First-principles data

LDA run on a 6-layer stack of BN in Ab Bc Ab Bc Ca Bc stacking, sites lettered from the bottom, anions in capitals (remark: not checked against measurements; the LDA lacks long-range dispersion) finished: Eb per interface = 10.29 meV Å⁻²
LDA run on bilayer of ZrSSe (Se-Zr-S from the bottom) on ZrSSe (S-Zr-Se from the bottom) sliding from AbC AcB to AbC BaC stacking, sites labeled bottom to top, uppercase for anions and lowercase for cations (remark: not checked against measurements; the LDA lacks long-range dispersion) finished: interlayer E_bind = 12.62 meV Å⁻²
optB86b-vdW run on a 4-layer stack of GaS in AbbA BaaB AbbA BaaB stacking, sites lettered from the bottom, anions in capitals (remark: not checked against measurements; this method probably binds layers somewhat too strongly) finished: Eb per interface = 19.16 meV Å⁻²
rev-vdW-DF2 run on a 6-layer stack of WS2 in AbA BcB CaC AbA CaC AbA stacking, sites lettered from the bottom, anions in capitals (remark: not checked against measurements; this method probably binds layers somewhat too strongly) finished: Eb per interface = 22.58 meV Å⁻²